Calculated properties

crystal  space group  functional  calculated band gap [eV]
H₄NiPdS₂O₁₀  P1̄  HSE  3.23